Formula	Space group	System	Functional	Remark	Result
Sc2Rh3In2	R-3m	-	N12	-	electronic density of states near the Fermi level (within about 0.2 eV) 0.508 states/eV per atom
Ta2MoAsP2	Amm2	-	optB88-vdW	-	electronic density of states near the Fermi level (within about 0.2 eV) 0.467 states/eV per atom
Na2SnSTe2	P3m1	constrained to the Ag2SnSTe2 lattice	LDA	-	electronic density of states near the Fermi level (within about 0.2 eV) 0.446 states/eV per atom
ZrCuAl	P63/mmc	-	HSE06	-	electronic density of states near the Fermi level (within about 0.2 eV) 0.565 states/eV per atom
WCuAl	P3112	-	WC	-	electronic density of states near the Fermi level (within about 0.2 eV) 0.617 states/eV per atom
TiAg5	P-62m	constrained to the ScAg5 lattice	WC	-	electronic density of states near the Fermi level (within about 0.2 eV) 0.847 states/eV per atom
Ta3Cu2	I4/mmm	on the lattice of V3Cu2	r²SCAN	-	electronic density of states near the Fermi level (within about 0.2 eV) 0.465 states/eV per atom
ordered Sn0.6Ge0.4	Imm2	-	PBEsol	-	electronic density of states near the Fermi level (within about 0.2 eV) 0.106 states/eV per atom; Voigt–Reuss–Hill shear modulus 25.71 GPa; Hill-averaged Young's modulus 65.68 GPa; Poisson's ratio (Hill) 0.277; empirically predicted hardness HV 3.882 GPa; vL (polycrystal) 3.869 km s⁻¹
palladium tetrachloride	I41md	-	rev-vdW-DF2	-	electronic density of states near the Fermi level (within about 0.2 eV) 0.983 states/eV per atom
HfNbZnIn	P4mm	-	mBEEF	-	electronic density of states near the Fermi level (within about 0.2 eV) 0.556 states/eV per atom; average Fermi velocity 4.012 10⁵ m/s
CaSrSb2As2	Pm	-	PBEsol	-	electronic density of states near the Fermi level (within about 0.2 eV) 0.276 states/eV per atom
RuAu3	Cmmm	-	r²SCAN	-	electronic density of states near the Fermi level (within about 0.2 eV) 0.615 states/eV per atom; average Fermi velocity 4.284 10⁵ m/s; direction-averaged ωp 5.139 eV; orientationally averaged ρλ figure of merit 11.88 10⁻¹⁶ Ω m²
MoCu	Pmma	-	r²SCAN+SOC	-	electronic density of states near the Fermi level (within about 0.2 eV) 0.673 states/eV per atom; average Fermi velocity 4.063 10⁵ m/s
Mn2FeAl3	P4/mmm	under +6.75% shear between [001] and [110]	v2-sregTM	-	electronic density of states near the Fermi level (within about 0.2 eV) 0.574 states/eV per atom; spin polarization P close to the Fermi level -53.82 %; largest local spin magnetic moment μ_spin 2.081 Bohr magnetons
BaZnGa2Mg	I-4m2	constrained to the BaZnGa2Al lattice	LDA	-	electronic density of states near the Fermi level (within about 0.2 eV) 0.445 states/eV per atom
Mo2CuAl5	P4/mmm	-	PBEsol+SOC	-	electronic density of states near the Fermi level (within about 0.2 eV) 0.134 states/eV per atom
TiVSi2	Pmc21	-	HSE06	-	electronic density of states near the Fermi level (within about 0.2 eV) 0.418 states/eV per atom
LaPdAg2	R3m	constrained to the LaPdCu2 lattice	r²SCAN	-	electronic density of states near the Fermi level (within about 0.2 eV) 0.413 states/eV per atom; average Fermi velocity 5.565 10⁵ m/s
Hf2VCN2	Imm2	constrained to the Hf2TiCN2 lattice	rMS-RPBEl	-	electronic density of states near the Fermi level (within about 0.2 eV) 0.484 states/eV per atom
MoZn2Al	P4/mmm	under +1.5% shear between [100] and [001]	HSE06	-	electronic density of states near the Fermi level (within about 0.2 eV) 0.410 states/eV per atom; average Fermi velocity 4.924 10⁵ m/s; energy relative to the unstrained structure 1.037 meV per atom; shear stress component 1.589 GPa
TiTa2Cr	P4/mmm	-	revTPSS	-	electronic density of states near the Fermi level (within about 0.2 eV) 1.484 states/eV per atom; average Fermi velocity 3.422 10⁵ m/s
Ba2Mg3Al	R-3m	-	OFR2	-	electronic density of states near the Fermi level (within about 0.2 eV) 0.836 states/eV per atom
α-tin	-	under biaxial strain of -1.2% in the (001) plane	r²SCAN	-	electronic density of states near the Fermi level (within about 0.2 eV) 0.028 states/eV per atom; energy relative to the unstrained structure 2.252 meV per atom; average in-plane normal stress (+ tensile, − compressive) -0.860 GPa
V2Mo3	R-3m	-	r²SCAN	-	electronic density of states near the Fermi level (within about 0.2 eV) 0.582 states/eV per atom; direction-averaged ωp 6.291 eV; Drude plasma frequency for light polarized in the basal plane 6.463 eV; free-carrier plasma energy in the c direction 5.932 eV; orientationally averaged ρλ figure of merit 8.047 10⁻¹⁶ Ω m²; basal-plane ρλ 7.694 10⁻¹⁶ Ω m²
Ta3Ga	Pmmn	-	HSE06	-	electronic density of states near the Fermi level (within about 0.2 eV) 0.574 states/eV per atom
HfTiPt2W2	Imm2	-	HSE06	-	electronic density of states near the Fermi level (within about 0.2 eV) 0.595 states/eV per atom; Voigt–Reuss–Hill shear modulus 83.34 GPa; Hill-averaged Young's modulus 222.7 GPa; Poisson's ratio (Hill) 0.336; vL (polycrystal) 4.602 km s⁻¹; polycrystalline shear wave velocity 2.287 km s⁻¹
V5Ge	Cmmm	-	PBEsol	-	electronic density of states near the Fermi level (within about 0.2 eV) 0.910 states/eV per atom; Voigt–Reuss–Hill shear modulus 69.05 GPa; Hill-averaged Young's modulus 185.5 GPa; Poisson's ratio (Hill) 0.344; vL (polycrystal) 6.458 km s⁻¹; polycrystalline shear wave velocity 3.153 km s⁻¹
CuBiOTe	P4/nmm	+0.75% uniaxial strain along [100]	rev-vdW-DF2	-	electronic density of states near the Fermi level (within about 0.2 eV) 0.111 states/eV per atom
CaCo2SiSb	I4mm	under biaxial strain of +2.4% in the (001) plane	PBEsol	-	electronic density of states near the Fermi level (within about 0.2 eV) 0.775 states/eV per atom; energy relative to the unstrained structure 9.208 meV per atom; average in-plane normal stress (+ tensile, − compressive) 3.478 GPa
ordered Sn0.25Si0.75	Pmma	-2% uniaxial strain parallel to [001]	PBEsol	-	electronic density of states near the Fermi level (within about 0.2 eV) 0.133 states/eV per atom; energy relative to the unstrained structure 2.169 meV per atom; σ (uniaxial, tension positive) -1.448 GPa
vulcanite CuTe	Pmmn	+4.5% biaxial strain in the (001) plane, other dimensions held	HSE06+D3(BJ)	doubtful	electronic density of states near the Fermi level (within about 0.2 eV) 0.355 states/eV per atom
ordered Zr0.5Ti0.5Te2	P2/m	under biaxial strain of +2.4% in the (100) plane	LDA	-	electronic density of states near the Fermi level (within about 0.2 eV) 0.410 states/eV per atom; energy relative to the unstrained structure 9.158 meV per atom; average in-plane normal stress (+ tensile, − compressive) 2.258 GPa